{"compound": "BaAl4", "space_group": "I4/mmm", "method": "WC", "calculated band-gap energy [eV]": 0.00}
{"compound": "tetragonal AgI", "space_group": "P4/nmm", "system": "sheet, 3 layers", "method": "PBE+D3(BJ)", "mean nearest-neighbour distance [angstrom]": 2.896, "vertical distance between the top and bottom atoms [angstrom]": 16.56, "average spacing between adjacent layers [angstrom]": 6.357}
{"compound": "NbTa3Si4", "space_group": "Pmm2", "method": "LDA (VWN)", "DOS within ~0.4 eV of E_F [states/eV per atom]": 0.423}
{"compound": "PtNi3Si4", "space_group": "Amm2", "method": "PBEsol", "DOS within ~0.4 eV of E_F [states/eV per atom]": 0.276}